First-principles data

[r²SCAN] hexagonal WNiSi (P-62m, No. 189): net magnetic moment = 0.00 μB/atom